Simulation summary

According to PBE0-D3(BJ)/SMD//B3LYP-D4 with no outer waters, the aqueous conversion of [Co(C3H6NO2)(H2O)4]⁺ (octahedral, quartet, ligand bound by 1 amine N and 1 carboxyl O) to [Co(C3H6NO2)(H2O)3]⁺ (trigonal bipyramidal, quartet, ligand bound by 1 amine N and 1 carboxyl O) (balanced by liquid water; ligand, in any protonation state: L-alaninate) (remark: not checked against measurements) has a standard Gibbs energy change at 25 °C of 13.4 kJ/mol.

According to ωB97M-V/SMD//B3LYP-D4 with no outer waters, the aqueous conversion of [Hf(C6H6O7)(H2O)5]²⁺ (dodecahedral, singlet, ligand bound by 1 alcohol OH and 2 carboxyl O, protonated at carboxyl O and coordinated alcohol O) to [Hf(C6H6O7)(H2O)5]²⁺ (square antiprismatic, singlet, ligand bound by 1 alcohol O and 2 carboxyl O, protonated at carboxyl O ×2) (ligand, in any protonation state: citrate) (remark: not checked against measurements) has a standard Gibbs energy change at 25 °C of -2.7 kJ/mol.

At the ωB97M-V/SMD//B3LYP-D4 with 12 explicit outer waters and a learned potential's vibrations level, the aqueous conversion of [Ca(C2H3O2)(H2O)6]⁺ (dodecahedral, singlet, ligand bound by 2 carboxyl O) to [Ca(C2H3O2)(H2O)7]⁺ (square antiprismatic, singlet, ligand bound by 1 carboxyl O) (balanced by liquid water; ligand, in any protonation state: acetate) (remark: not checked against measurements; unsure by about 10 kJ/mol) shows a standard Gibbs energy change at 25 °C of 14.0 kJ/mol.

At the ωB97M-V/SMD//B3LYP-D4 with no outer waters level, the aqueous conversion of [Pb(C4H4O6)(H2O)] (distorted seesaw, singlet, ligand bound by 1 alcohol OH and 2 carboxyl O, protonated at alcohol O and coordinated alcohol O) to [Pb(C4H4O6)(H2O)2] (square pyramidal, singlet, ligand bound by 1 alcohol OH and 2 carboxyl O, protonated at alcohol O and coordinated alcohol O) (balanced by liquid water; ligand, in any protonation state: L-tartrate) (remark: not checked against measurements) shows a standard Gibbs energy change at 25 °C of 11.8 kJ/mol.

According to PBE0-D3(BJ)/SMD//B3LYP-D4 with no outer waters, the aqueous conversion of [Cu(C2HO4)(H2O)2] (roughly seesaw, singlet, ligand bound by 2 carboxyl O, protonated at carboxyl O) to [Cu(C2HO4)(H2O)2] (T-shaped, singlet, ligand bound by 1 carboxyl O, protonated at carboxyl O) (ligand, in any protonation state: oxalate) (remark: not checked against measurements) has a standard Gibbs energy change at 25 °C of 3.3 kJ/mol.

According to LC-ωPBE-D3(BJ)/SMD//B3LYP-D4 with no outer waters, the aqueous conversion of [FeCl2(OH)(H2O)2] (distorted trigonal bipyramidal, sextet) to [FeCl2(OH)(H2O)3] (octahedral, sextet) (balanced by liquid water) (remark: not checked against measurements) has a standard Gibbs energy change at 25 °C of 10.8 kJ/mol.

At the LC-ωPBE-D3(BJ)/SMD//B3LYP-D4 with no outer waters level, the aqueous conversion of [Zn(C7H6N2)(H2O)5]²⁺ (octahedral, singlet, ligand bound by 1 ring N, protonated at ring N) to [Zn(C7H6N2)(H2O)4]²⁺ (trigonal bipyramidal, singlet, ligand bound by 1 ring N, protonated at ring N) (balanced by liquid water; ligand, in any protonation state: benzimidazole) (remark: not checked against measurements) shows a standard Gibbs energy change at 25 °C of 0.6 kJ/mol.

According to ωB97M-V/SMD//B3LYP-D4 with no outer waters, the aqueous conversion of [Cu(HO2)2(H2O)3] (square pyramidal, doublet, ligand bound by 2 O, protonated at O ×2) to [Cu(HO2)2(H2O)2] (square planar, doublet, ligand bound by 2 O, protonated at O ×2) (balanced by liquid water; ligand, in any protonation state: peroxide) (remark: not checked against measurements) has a standard Gibbs energy change at 25 °C of 0.7 kJ/mol.

According to LC-ωPBE-D3(BJ)/SMD//B3LYP-D4 with no outer waters, the aqueous conversion of [Y(HO2)3(H2O)3] (roughly capped square antiprismatic, singlet, ligand bound by 3 O and 3 OH, protonated at coordinated O ×3) to [Y(HO2)3(H2O)3] (dodecahedral, singlet, ligand bound by 3 O and 2 OH, protonated at O and coordinated O ×2) (ligand, in any protonation state: peroxide) (remark: not checked against measurements) has a standard Gibbs energy change at 25 °C of 13.2 kJ/mol.

At the ωB97M-V/SMD//B3LYP-D4 with 12 explicit outer waters and a learned potential's vibrations level, the aqueous conversion of [Sb(H2PO4)(OH)2(H2O)2] (square pyramidal, singlet, ligand bound by 1 phosphoryl O, protonated at phosphoryl O ×2) to [Sb(H2PO4)(OH)2(H2O)] (seesaw, singlet, ligand bound by 1 phosphoryl O, protonated at phosphoryl O ×2) (balanced by liquid water; ligand, in any protonation state: phosphate) (remark: not checked against measurements; unsure by about 10 kJ/mol) shows a standard Gibbs energy change at 25 °C of 0.0 kJ/mol.

According to ωB97M-V/SMD//B3LYP-D4 with no outer waters, the aqueous conversion of [La(H2O)9]³⁺ (tricapped trigonal prismatic, singlet) to [La(H2O)10]³⁺ (bicapped square antiprismatic, singlet) (balanced by liquid water) (remark: not checked against measurements) has a standard Gibbs energy change at 25 °C of 26.3 kJ/mol.

According to ωB97M-V/SMD//B3LYP-D4 with no outer waters, the aqueous conversion of [Ce(H2PO4)(H2O)8]³⁺ (tricapped trigonal prismatic, singlet, ligand bound by 1 phosphoryl O, protonated at phosphoryl O ×2) to [Ce(H3PO4)(OH)(H2O)6]³⁺ (square antiprismatic, singlet, ligand bound by 1 phosphoryl O, protonated at phosphoryl O ×3) (balanced by liquid water; ligand, in any protonation state: phosphate) (remark: not checked against measurements) has a standard Gibbs energy change at 25 °C of -2.8 kJ/mol.

According to LC-ωPBE-D3(BJ)/SMD//B3LYP-D4 with no outer waters, the aqueous conversion of [ZrCl(OH)4(H2O)]⁻ (distorted octahedral, singlet) to [ZrCl(OH)4]⁻ (trigonal bipyramidal, singlet) (balanced by liquid water) (remark: not checked against measurements) has a standard Gibbs energy change at 25 °C of -1.5 kJ/mol.

At the ωB97M-V/SMD//B3LYP-D4 with no outer waters level, the aqueous conversion of [ZrF3(OH)(H2O)4] (dodecahedral, singlet) to [ZrF3(OH)(H2O)2] (octahedral, singlet) (balanced by liquid water) (remark: not checked against measurements) shows a standard Gibbs energy change at 25 °C of -27.0 kJ/mol.

At the PBE0-D3(BJ)/SMD//B3LYP-D4 with no outer waters level, the aqueous conversion of [Cu(CH4N2S)(H2O)3]⁺ (distorted tetrahedral, singlet, ligand bound by 1 S) to [Cu(CH4N2S)(H2O)]⁺ (linear, singlet, ligand bound by 1 S) (balanced by liquid water; ligand, in any protonation state: thiourea) (remark: not checked against measurements) shows a standard Gibbs energy change at 25 °C of -7.6 kJ/mol.

At the ωB97M-V/SMD//B3LYP-D4 with 12 explicit outer waters and a learned potential's vibrations level, the aqueous conversion of [Ga(C2H4NO2)(H2O)4]²⁺ (octahedral, singlet, ligand bound by 1 amine N and 1 carboxyl O) to [Ga(C2H5NO2)(OH)(H2O)4]²⁺ (octahedral, singlet, ligand bound by 1 carboxyl O, protonated at amine N) (balanced by liquid water; ligand, in any protonation state: glycinate) (remark: not checked against measurements; unsure by about 10 kJ/mol) shows a standard Gibbs energy change at 25 °C of 26.0 kJ/mol.

According to ωB97M-V/SMD//B3LYP-D4 with no outer waters, the aqueous conversion of [La(C6H5O7)(H2O)6] (tricapped trigonal prismatic, singlet, ligand bound by 3 carboxyl O, protonated at alcohol O) to [La(C6H5O7)(H2O)5] (dodecahedral, singlet, ligand bound by 1 alcohol OH and 2 carboxyl O, protonated at coordinated alcohol O) (balanced by liquid water; ligand, in any protonation state: citrate) (remark: not checked against measurements) has a standard Gibbs energy change at 25 °C of -8.1 kJ/mol.

At the ωB97M-V/SMD//B3LYP-D4 with 12 explicit outer waters and a learned potential's vibrations level, the aqueous conversion of [Cu(C4H4O6)(H2O)3] (octahedral, doublet, ligand bound by 1 alcohol OH and 2 carboxyl O, protonated at alcohol O and coordinated alcohol O) to [Cu(C4H4O6)(H2O)4] (square pyramidal, doublet, ligand bound by 1 carboxyl O, protonated at alcohol O ×2) (balanced by liquid water; ligand, in any protonation state: L-tartrate) (remark: not checked against measurements; unsure by about 10 kJ/mol) shows a standard Gibbs energy change at 25 °C of 17.0 kJ/mol.

At the ωB97M-V/SMD//B3LYP-D4 with 12 explicit outer waters and a learned potential's vibrations level, the aqueous conversion of [Hf(C3H2O4)(H2O)6]²⁺ (square antiprismatic, singlet, ligand bound by 2 carboxyl O) to [Hf(C3H3O4)(OH)(H2O)5]²⁺ (dodecahedral, singlet, ligand bound by 2 carboxyl O, protonated at carboxyl O) (balanced by liquid water; ligand, in any protonation state: malonate) (remark: not checked against measurements; unsure by about 10 kJ/mol) shows a standard Gibbs energy change at 25 °C of 26.0 kJ/mol.

At the r2SCAN-D4/SMD//B3LYP-D4 with no outer waters level, the aqueous conversion of [YF2(H2O)6]⁺ (dodecahedral, singlet) to [YF2(H2O)7]⁺ (capped square antiprismatic, singlet) (balanced by liquid water) (remark: not checked against measurements) shows a standard Gibbs energy change at 25 °C of 16.3 kJ/mol.

At the LC-ωPBE-D3(BJ)/SMD//B3LYP-D4 with no outer waters level, the aqueous conversion of [MoO2(C3H3O4)(OH)(H2O)] (distorted octahedral, singlet, ligand bound by 2 carboxyl O, protonated at carboxyl O) to [MoO2(C3H3O4)(OH)(H2O)2] (octahedral, singlet, ligand bound by 1 carboxyl O, protonated at carboxyl O) (balanced by liquid water; ligand, in any protonation state: malonate) (remark: not checked against measurements) shows a standard Gibbs energy change at 25 °C of 0.8 kJ/mol.

At the PBE0-D3(BJ)/SMD//B3LYP-D4 with no outer waters level, the aqueous conversion of [NbO(C2H6O7P2)(OH)(H2O)2] (distorted octahedral, singlet, ligand bound by 2 phosphoryl O, protonated at alcohol O and phosphoryl O ×2) to [Nb(C2H6O7P2)(OH)3(H2O)] (octahedral, singlet, ligand bound by 2 phosphoryl O, protonated at alcohol O and phosphoryl O ×2) (balanced by liquid water; ligand, in any protonation state: 1-hydroxyethane-1,1-diphosphonate) (remark: not checked against measurements) shows a standard Gibbs energy change at 25 °C of 9.9 kJ/mol.

At the PBE0-D3(BJ)/SMD//B3LYP-D4 with no outer waters level, the aqueous conversion of [MoO2(C2H4NO2)(OH)(H2O)] (distorted octahedral, singlet, ligand bound by 1 amine N and 1 carboxyl O) to [MoO2(C2H4NO2)(OH)] (trigonal bipyramidal, singlet, ligand bound by 1 amine N and 1 carboxyl O) (balanced by liquid water; ligand, in any protonation state: glycinate) (remark: not checked against measurements) shows a standard Gibbs energy change at 25 °C of -1.9 kJ/mol.

According to r2SCAN-D4/SMD//B3LYP-D4 with no outer waters, the aqueous conversion of [Sc(NO3)(H2O)5]²⁺ (pentagonal bipyramidal, singlet, ligand bound by 2 O) to [Sc(NO3)(H2O)7]²⁺ (square antiprismatic, singlet, ligand bound by 1 O) (balanced by liquid water; ligand, in any protonation state: nitrate) (remark: not checked against measurements) has a standard Gibbs energy change at 25 °C of 27.7 kJ/mol.

At the ωB97M-V/SMD//B3LYP-D4 with no outer waters level, the aqueous conversion of [Ce(HO2)(H2O)6]²⁺ (distorted square antiprismatic, doublet, ligand bound by 1 O and 1 OH, protonated at coordinated O) to [Ce(HO2)(H2O)5]²⁺ (capped trigonal prismatic, doublet, ligand bound by 1 O and 1 OH, protonated at coordinated O) (balanced by liquid water; ligand, in any protonation state: peroxide) (remark: not checked against measurements) shows a standard Gibbs energy change at 25 °C of 9.1 kJ/mol.

At the ωB97M-V/SMD//B3LYP-D4 with no outer waters level, the aqueous conversion of [WO3(OH)]⁻ (tetrahedral, singlet) to [WO2(OH)3]⁻ (trigonal bipyramidal, singlet) (balanced by liquid water) (remark: not checked against measurements) shows a standard Gibbs energy change at 25 °C of 18.7 kJ/mol.

According to PBE0-D3(BJ)/SMD//B3LYP-D4 with no outer waters, the aqueous conversion of [TiF(OH)4]⁻ (trigonal bipyramidal, singlet) to [TiOF(OH)2(H2O)]⁻ (trigonal bipyramidal, singlet) (balanced by liquid water) (remark: not checked against measurements) has a standard Gibbs energy change at 25 °C of 10.9 kJ/mol.

According to PBE0-D3(BJ)/SMD//B3LYP-D4 with no outer waters, the aqueous conversion of [Co(H3SiO4)(H2O)5]²⁺ (octahedral, singlet, ligand bound by 1 O, protonated at O ×3) to [Co(H3SiO4)(H2O)5]²⁺ (octahedral, quintet, ligand bound by 1 O, protonated at O ×3) (ligand, in any protonation state: silicate) (remark: not checked against measurements) has a standard Gibbs energy change at 25 °C of -29.1 kJ/mol.

According to ωB97M-V/SMD//B3LYP-D4 with no outer waters, the aqueous conversion of [TiO(C2H4NO2)(OH)3(H2O)]²⁻ (distorted octahedral, singlet, ligand bound by 1 amine N) to [TiO(C2H4NO2)(OH)3]²⁻ (octahedral, singlet, ligand bound by 1 amine N and 1 carboxyl O) (balanced by liquid water; ligand, in any protonation state: glycinate) (remark: not checked against measurements) has a standard Gibbs energy change at 25 °C of -19.5 kJ/mol.

According to PBE0-D3(BJ)/SMD//B3LYP-D4 with no outer waters, the aqueous conversion of [TiOCl(H2O)4]⁺ (distorted octahedral, singlet) to [TiOCl(H2O)3]⁺ (trigonal bipyramidal, singlet) (balanced by liquid water) (remark: not checked against measurements) has a standard Gibbs energy change at 25 °C of 11.6 kJ/mol.

At the ωB97M-V/SMD//B3LYP-D4 with 12 explicit outer waters and a learned potential's vibrations level, the aqueous conversion of [Ag(NH2OH)(H2O)2]⁺ (trigonal planar, singlet, ligand bound by 1 amine N, protonated at O on N) to [Ag(NH2OH)(H2O)]⁺ (linear, singlet, ligand bound by 1 amine N, protonated at O on N) (balanced by liquid water; ligand, in any protonation state: hydroxylamine) (remark: not checked against measurements; unsure by about 10 kJ/mol) shows a standard Gibbs energy change at 25 °C of 24.0 kJ/mol.

At the PBE0-D3(BJ)/SMD//B3LYP-D4 with no outer waters level, the aqueous conversion of [Cu(C2H7O7P2)(H2O)4]⁺ (octahedral, doublet, ligand bound by 1 alcohol OH and 1 phosphoryl O, protonated at coordinated alcohol O and phosphoryl O ×3) to [Cu(C2H7O7P2)(H2O)3]⁺ (square pyramidal, doublet, ligand bound by 2 phosphoryl O, protonated at alcohol O and phosphoryl O ×3) (balanced by liquid water; ligand, in any protonation state: 1-hydroxyethane-1,1-diphosphonate) (remark: not checked against measurements) shows a standard Gibbs energy change at 25 °C of 3.5 kJ/mol.